Computed values

With DFT (LDA), we obtain for polar orthorhombic (Pca21) Hf$_{0.5}$Zr$_{0.5}$O$_2$ with Ce on 6.25% of the cation sites ((001) film with ε$_{xx}$ = ε$_{yy}$ = +1% in the film plane, one quasirandom Hf$_{15}$Zr$_{15}$Ce$_2$O$_{64}$ supercell, monodomain, index 1 for the long axis, index 3 for the polarization direction relative to fluorite) (remark: not checked against measurements) a substrate-clamped piezoelectric constant d$_{33}$,f in the out-of-plane direction of -5.49 pm/V. With DFT-r2SCAN, we obtain for migration of the tantalum interstitial in MoSi$_2$ [I4/mmm, no. 139] a μ(Ta) in the lowest-energy state of 0.0 μB, a defect relaxation volume in the ground state of 30.3 Å³, a minimum Ta-Si distance in the ground state of 2.50 Å and a minimum Ta-Mo distance in the ground state of 3.22 Å. With r2SCAN+rVV10 with HSE06 band edges, we obtain for interstitial Cl in Ge4Se3S [P-1] (an ordered alloy) (remark: a lower state may be missing) an E(−/+) - E$_{VBM}$ of 0.59 eV and an E$_{CBM}$ - E(−/+) of 0.86 eV. With optB88-vdW//rev-vdW-DF2, we obtain for O* + H$_2$* → H* + OH* on Mo(111) (remark: not checked against measurements) a ΔE$_r$ (each adsorbed species calculated separately) of -0.30 eV. Calculations on NiTaP$_2$ [Pnma, no. 62] (r²SCAN geometry, b < a < c setting) with PBEsol + Boltzmann transport with a constant relaxation time (remark: the same calculation in r2SCAN missed its lab check on Hall coefficients for a constant mean free path) yield an ordinary Hall effect (OHE) coefficient in a weak a-axis magnetic field at 295 K (negative for electrons) of 10.6 ×10⁻¹⁰ m³/C, an ordinary low-field Hall coefficient R$_H$ for B ∥ b at 295 K (negative for electrons) of 2.94 ×10⁻¹⁰ m³/C, a R$_H$ (ordinary, B → 0, B ∥ c, T = 295 K, negative if electron-like) of 1.41 ×10⁻¹⁰ m³/C and a low-field ordinary Hall constant at 295 K, averaged over field directions (positive if hole-like) of 4.99 ×10⁻¹⁰ m³/C. With optB88-vdW//rev-vdW-DF2, we obtain for surface decomposition of CH$_2$C(CH$_2$)N* to CH$_2$C(CH)N* + H* on the Si termination of TaSi$_2$(10$\bar{1}$2) (remark: not checked against measurements) a ΔE$_r$ (each adsorbed species calculated separately) of 0.13 eV. With transition-state theory with Eckart tunneling on PW6B95-D3(BJ)//ωB97X-D3(BJ), we obtain for the gas-phase formation of SiCl$_3$N(CH$_3$)$_2$ and H$_2$ from SiHCl$_3$ and HN(CH$_3$)$_2$ by protonolysis (remark: the same calculation in ωB97M-V missed its lab check on rates) a log10 rate constant (cm3 molecule-1 s-1, 100 °C, high-P limit) of -31.4, a log10 rate constant (cm3 molecule-1 s-1, 200 °C, high-P limit) of -28.0, a log10 rate constant (cm3 molecule-1 s-1, 300 °C, high-P limit) of -25.7 and a log10 rate constant (cm3 molecule-1 s-1, 400 °C, high-P limit) of -24.1. With PBEsol ΔSCF on HSE06 geometries, we obtain for a Ga atom (bonded to 4 O at 1.83 to 1.95 Å; 2.5 Å from the defect's centre; 5.1 Å into the amorphous InGa3Zn2O8 from the interface) at an O vacancy (charge 0; 4.1 Å into the amorphous InGa3Zn2O8 from the interface) in a stack of a-HfO$_2$/a-InGa$_3$Zn$_2$O$_8$ stack (remark: atoms' shifts narrowly missed their lab check; one small model of the interface; includes a wider rearrangement of the stack) a Ga 2p core-electron binding energy shift (ΔCEBE), zeroed at the interior average of the amorphous InGa$_3$Zn$_2$O$_8$ film without the defect of 0.24 eV, an initial-state contribution to the Ga 2p core-level shift relative to the mean line position inside defect-free amorphous InGa$_3$Zn$_2$O$_8$ of 0.41 eV and a screening contribution to the Ga 2p binding-energy shift with respect to the average inside the a-InGa$_3$Zn$_2$O$_8$ without the defect of -0.17 eV. With HSE06 on r2SCAN geometries, we obtain for heavily doped InGaZnO$_4$ (R3m) in which 1.4×10²¹ tungsten atoms per cm³ replace 11.1% of the indium atoms (gallium and zinc occupying different crystal layers, neutral dopant superlattice, r2SCAN cell parameters of the undoped host, site symmetry m (C$_s$), SOC excluded) (remark: this method missed its lab check; dopant states pin the Fermi level, so the carrier count is an estimate) a calculated bandgap shift upon doping, measured between the host-like band edges of 0.037 eV. With ωB97M-V//ωB97X-D3(BJ), we obtain for gaseous SeF5 (name: selenium pentafluoride) an adiabatic electron affinity (AEA) of 5.20 eV. With RPBE//rev-vdW-DF2, we obtain for the reaction SiF(CH3)3* → Si(CH3)3* + F* on Ir(111) (remark: not checked against measurements) a ΔE$_r$ (each adsorbed species calculated separately) of 1.05 eV. With LAK ΔSCF on r2SCAN geometries, we obtain for an O atom (of a hydroxyl; neighbours In at 2.18 Å (which has 6 O), In at 2.22 Å (6 O), In at 2.38 Å (7 O); H at 0.980 Å; 0.98 Å from the defect) at interstitial H (charge +1; as a hydroxyl; nearest metals In at 2.6 Å, In at 2.7 Å, In at 2.7 Å, In at 3.0 Å and Ga at 3.0 Å) in amorphous indium-gallium oxide (1:1 In:Ga) (remark: a learned potential made the glass; includes a lasting rearrangement of the glass; without the cell's charged background, about 0.2 eV higher per unit of positive charge) an O 1s core-level binding energy shift relative to the O average in the defect-free film of 1.85 eV. With DFT-r2SCAN, we obtain for t-phase (P42/nmc) ZrO$_2$ with Y and Ce dopants on 6.25% and 3.12% of the cation sites and compensating vacancies on 1.56% of the O sublattice (fully relaxed, single Zr$_{29}$Y$_2$CeO$_{63}$ SQS) (remark: the same calculation in r2SCAN+rVV10 missed its lab check) an average low-frequency dielectric constant at constant strain of 43.8, a lowest principal low-frequency permittivity at constant strain, electronic plus ionic of 22.1, a second-largest principal static permittivity at constant strain of 51.6 and a highest principal static relative permittivity at constant strain of 57.7. Calculations on bis(2,4-dimethylpentadienyl)ruthenium adsorbed on a full inhibitor layer of acetic acid (bound by AcOH + OH* → C2H3O2* + H2O; 3.4 per nm²) on amorphous SiO$_2$ surface with an OH density of 4.1 nm⁻² (cell footprint 1.45 nm²) with transition-state theory on ωB97M-V//r2SCAN+rVV10 (remark: not checked against measurements; one patch of a glass that a learned potential made; the slab has a lower form; with estimated vibrations) yield an E$_a$(molecular desorption, 250 °C) in the Arrhenius rate law of 0.76 eV, a 150 °C rate constant for desorption as the intact molecule, as log10(k/s⁻¹) of 9.9, a 250 °C rate constant for desorption as the intact molecule, as log10(k/s⁻¹) of 11.7 and a 350 °C rate constant for desorption as the intact molecule, as log10(k/s⁻¹) of 12.8. With DFT-PBEsol, we obtain for indium at the scandium position (In$_{Sc}$) in L12 ScAl$_3$ (remark: not checked against measurements) a relaxation volume of 9.7 Å³, a biaxial strain coefficient of the formation energy, (001) plane, tensile strain positive of -87 meV/% and a strain coefficient of the formation energy for uniaxial stress along [100], tension positive of -36 meV/%. Calculations on MoCl5 adsorbed on a free sheet of graphene (coverage 0.77 per nm², intact) with rev-vdW-DF2//r2SCAN+rVV10 (remark: not checked against measurements) yield an E$_{slab}$+ads − E$_{slab}$ − E$_{ads}$,free of -0.65 eV. Calculations on dissociative ionization of gaseous IrF$_3$(OH) into IrF$_2$(OH) + F⁺ + 2 e⁻ by electron impact with ωB97M-V//ωB97X-D3(BJ) (remark: not checked against measurements) yield an E$_{th}$ (thermochemical, 0 K) of 21.11 eV. Calculations on vanadium at an interstitial site in zinc blende SiGe (chemically ordered alloy, total spin moment of 3 μ_B in the +2 charge state and 4 μ_B in the +1 charge state) with DFT-HSE06 (remark: such energies were too low in their lab check) yield a vertical PL energy, conduction band electron captured by the defect at q = +2 of 0.67 eV, a vertical photoionisation energy for electron release from charge state +1 of 0.70 eV, a classical (Franck-Condon) emission energy for radiative hole capture at charge +1 of 0.39 eV and an E$_{opt}$ (vertical), hole photoionization to the valence band from charge +2 of 0.42 eV. With rev-vdW-DF2//r2SCAN+rVV10, we obtain for the etch step (*Ge)2(*GeH)GeF + HF(g) + H2O(g) → (*Ge)(*GeH)GeF2 + *GeH + H2O(g) (HF breaking the Ge-Ge back bond, with H2O as the proton's relay) on (2×1)-reconstructed Ge(100) surface with each dimer atom capped by a single H (computational cell spanning 1.28 nm² in the surface plane) (remark: not checked against measurements) a total binding energy of the two coadsorbed reactants relative to the free molecules and surface (negative if bound) of -1.02 eV, a reaction energy from separated reactants to separated products of 0.08 eV, a final-state energy relative to the separated reactants (products still adsorbed) of -0.36 eV and a desorption energy E$_{des}$ of the volatile product of 0.44 eV. With DFT-r2SCAN, we obtain for an unsupported (110) film with a thickness of 0.67 nm, made of W [Im$\bar{3}$m, no. 229] (3 atomic layers thick, top surface covered by an ordered fluorine overlayer at 7 atoms nm⁻², T = 300 K, current ∥ [1$\bar{1}$$\bar{1}$], from atomic-sphere projections) a proportion of the total ballistic conductance G$_{bal}$ in the fluorine adlayer of 2.7 %, a ballistic conductance projected onto layer 1 from the top, normalized to the total of 38.9 %, a ballistic conductance projected onto layer 2 from the top, normalized to the total of 18.8 % and a ballistic conductance projected onto layer 3 from the top, normalized to the total of 39.6 %. With r2SCAN-D4//ωB97X-D3(BJ), we obtain for the Cl-loss channel forming SiCl⁻ in DEA to gaseous SiCl$_2$ (remark: not checked against measurements) an E$_{th}$ (thermochemical, 0 K) of 3.07 eV. With transition-state theory on ωB97M(2)//PBE0-D3(BJ), we obtain for the gas-phase reaction Ge(OiPr)4 + NH3 → Ge(NH2)(OiPr)3 + iPrOH (remark: not checked against measurements; the barrier from the reactants' complex may be much higher) a log10 of the rate per molecule in s⁻¹ at a co-reactant partial pressure of 100 Pa and 200 °C of -7.2, a log10 of the rate per molecule in s⁻¹ at a co-reactant partial pressure of 100 Pa and 300 °C of -5.6 and a log10 of the rate per molecule in s⁻¹ at a co-reactant partial pressure of 100 Pa and 400 °C of -4.5. With HSE06 on r2SCAN geometries, we obtain for an O atom (bonded to 3 In and 1 Zn; 3.16 Å from the defect) at interstitial H (charge -1; as a hydroxyl; nearest metals In at 2.6 Å, Zn at 2.6 Å, In at 2.7 Å, Zn at 2.7 Å and In at 2.8 Å) in amorphous In-Ga-Zn oxide (In:Ga:Zn = 5:1:6) (remark: such values missed their lab check; a learned potential made the glass; the structure isn't a minimum in HSE06; it may ionize in a larger cell; metals trap two of the electrons, and in HSE06 such forms are almost never as stable as charge +1; the sign means little, as η is near 1) a C_Q(¹⁷O) of 1.76 MHz. Calculations on a Ga atom (bonded to 4 O; 3.15 Å from the defect) at interstitial H (charge -1; as H on metal; nearest metals Zn at 1.8 Å, In at 2.0 Å, Ga at 2.8 Å, Ga at 3.1 Å and In at 3.2 Å) in am-InGaZnO$_4$ with LAK on r2SCAN geometries (remark: such values missed their lab check; a learned potential made the glass; usually not the lowest form at this charge) yield a C_Q (e²qQ/h) of ⁷¹Ga of 8.1 MHz. Calculations on 1-hexyne adsorbed on amorphous HfO$_2$ surface with an OH density of 6.7 nm⁻² (cell footprint 1.19 nm²) with transition-state theory on ωB97M-V//r2SCAN+rVV10 (remark: not checked against measurements; one patch of a glass that a learned potential made) yield an E$_a$(molecular desorption, 250 °C) in the Arrhenius rate law of 0.94 eV, a 150 °C rate constant for desorption as the intact molecule, as log10(k/s⁻¹) of 5.9, a 250 °C rate constant for desorption as the intact molecule, as log10(k/s⁻¹) of 8.0, a 350 °C rate constant for desorption as the intact molecule, as log10(k/s⁻¹) of 9.5 and a 450 °C rate constant for desorption as the intact molecule, as log10(k/s⁻¹) of 10.5. Calculations on the gas-phase reaction BH2(CF3) → BH2 + CF3 with a collision-limit estimate on r2SCAN-D4//PBE0-D3(BJ) (remark: not checked against measurements) yield a log10 of the upper-bound first-order rate constant (s⁻¹) in the high-pressure limit at 200 °C of -26.0, a log10 of the upper-bound first-order rate constant (s⁻¹) in the high-pressure limit at 300 °C of -18.4 and a log10 of the upper-bound first-order rate constant (s⁻¹) in the high-pressure limit at 400 °C of -13.0. Calculations on an O atom (bonded to 4 In; 3.00 Å from the defect) at an O vacancy (charge 0; the missing O was bonded to 4 In; nearest metals In at 1.8 Å, In at 2.0 Å, In at 2.6 Å, In at 3.0 Å and In at 3.7 Å) in amorphous In2O3 with DFT-r2SCAN (remark: such values missed their lab check; a learned potential made the glass; it may ionize in a larger cell) yield a C_Q(¹⁷O) of 3.59 MHz and an asymmetry parameter η of the electric field gradient tensor of 0.53. With HSE06 on r2SCAN geometries, we obtain for heavily doped InGaZnO$_4$ (R3m) in which 1.4×10²¹ cerium atoms per cm³ replace 11.1% of the gallium atoms (periodically doped crystal, Ga and Zn segregated by layer, neutral dopants, cell held at the pristine r2SCAN size and shape, no spin-orbit interaction) (remark: not checked against measurements) a M$_{tot}$ per dopant of 1 μB, a magnetic moment of the cerium atom of 0.79 μB and a mag. moment on the atoms bonded to Ce of -0.04 μB. With ωB97M-V//r2SCAN+rVV10, we obtain for bis(ethylcyclopentadienyl)ruthenium adsorbed on a full inhibitor layer of butanethiol (bound by BuSH + OH* → C4H9S* + H2O; 3.1 per nm²) on amorphous Ta$_2$O$_5$ surface with an OH density of 4.7 nm⁻² (cell footprint 1.27 nm²) (remark: not checked against measurements; one patch of a glass that a learned potential made; the slab has a lower form) a molecular ΔE$_{ads}$ (negative for binding) of -1.00 eV. Calculations on a silicon vacancy (V$_{Si}$) in IrSi [Pnma, no. 62] with r2SCAN + transition-state theory with r2SCAN vibrations (remark: this method missed its lab check on diffusion in compounds; the perfect crystal would probably distort at 0 K; the crystal distorts easily, so it may depend on the cell) yield a log10 D$_d$ ∥ b (defect diffusivity in cm²/s, T = 300 °C) of -12.9. Calculations on bulk InP (F-43m) in which 1.56% of the phosphorus sites are occupied by bismuth (impurity density 3.1×10²⁰ cm⁻³) (ordered doping with neutral centers, lattice parameters constrained to undoped r2SCAN+rVV10 values, excluding spin-orbit coupling) with LAK on r2SCAN geometries (remark: not checked against measurements) yield a no. of free carriers per dopant (host conduction or valence band) of 0.00. Calculations on the reaction Mo(NH2)(Cp)* → Mo(NH2)* + (Cp)* on Mo/N-terminated β-Mo2N(001) with RPBE//rev-vdW-DF2 (remark: this method puts whole depositions too far uphill) yield a ΔE$_r$ (each adsorbed species calculated separately) of 1.29 eV.